amorphous SiO2 surface with 4.1 OH groups per nm², band of the Si-O stretch of OH bonded to Si (mixed with the bend of OH bonded to Si; motion of the slab's own bonds; the higher in wavenumber of 2 such; one mode per cell) at the reacting site before the step O-H* + SiMe2(NMe2)2 → O-SiMe(NMe2)2* + CH4, 1.5 nm² cell by r2SCAN+rVV10 (remark: one small patch, and a learned potential made the glass) -> mean length of the stretching bonds 1.596 Å, Cartesian force constant between the bond's two atoms (along the bond) 32.1 eV/Å², share of the named motion in the band 46 %